First-principles data

RPA@r2SCAN gives SnSrNaK (space group F-43m, No. 216) a formation energy of -0.35 eV/atom.

In experiments on unstrained MgSe (zincblende, F-43m), the band gap is 4.0 eV. RS-DDH predicts that zinc-blende MgSe (space group F-43m, No. 216) (+3% (001) biaxial strain) has a theoretical band gap of 3.97 eV.

PET-MAD-S 1.6 (machine-learned potential) gives Nb3TiC2P2 (space group P3m1, No. 156) an elastic constant C44 of 167.0 GPa, a Poisson's ratio (Hill average) of 0.238, a longitudinal speed of sound in a polycrystal of 7.573 km/s, a transverse speed of sound in a polycrystal of 4.439 km/s and an elastic Debye temperature of 617.3 K.

HSEsol+SOC gives CuIrHf (space group Cmcm, No. 63) a volume of 15.8 Å³/atom.

SevenNet-l3i5 (machine-learned potential) gives ordered Sn0.25Ge0.75 (space group R3m, No. 160) (+1% (0001) biaxial strain) a volume of 26.6 Å³/atom.

DFT-HSE06 predicts that Zn4HgSe4Te (space group Imm2, No. 44) has a theoretical smallest direct gap of 1.183 eV.

PET-OMat-S (machine-learned potential) gives HfTiVN3 (space group P3m1) (+1.6% biaxial strain in the (0001) plane) an energy relative to the unstrained cell of 6.262 meV/atom and a mean in-plane stress, positive in tension of 6.280 GPa.

r2SCAN0 gives Ga3In3Sb4As2 (space group P3m1, No. 156) a theoretical smallest direct gap of 0.515 eV.

DFT-HSE06 predicts that Sr2IrGaN (space group P4/mmm) (remark: doubtful: it includes the strain energy of another functional's geometry) has a formation energy of -0.43 eV/atom.

DFT-r2SCAN gives BiKSTe (space group R3m, No. 160) (remark: doubtful) a hole mass (harmonic mean over directions) of 2.177 m_e.

rigid-ion Morse (force field) predicts that ZnMg6O7 (space group R-3m, No. 166) (remark: without LO-TO splitting) has a highest zone-center phonon frequency of 721 cm-1.

DFT-PBEsol gives Zn2BeMgTe4 (space group P3m1, No. 156) a lowest optical phonon at the zone centre (negative if imaginary) of 31.22 cm⁻¹, a mean electronic relative permittivity of 7.630, a long-wavelength refractive index (mean over directions) of 2.762 and a birefringence (extraordinary less ordinary index) of 0.011.

DFT-HSE06 gives MgZrNi2 (space group Immm) a volume of 14.9 Å³/atom.

DFT-r2SCAN gives Sn7C (space group Pmm2, No. 25) (under uniaxial strain of -0.75% in the [001] direction) a lowest optical phonon at the zone centre (negative if imaginary) of 36.94 cm⁻¹.

DFT-PBEsol predicts that RuSi (space group Pnma) has a density of states within about 0.2 eV of the Fermi level of 0.654 states/eV per atom.

SevenNet-l3i5 (machine-learned potential) predicts that SnRhZrLi (space group F-43m, No. 216) has a longitudinal speed of sound in a polycrystal of 4.637 km/s, a transverse speed of sound in a polycrystal of 1.910 km/s and an elastic Debye temperature of 250.3 K.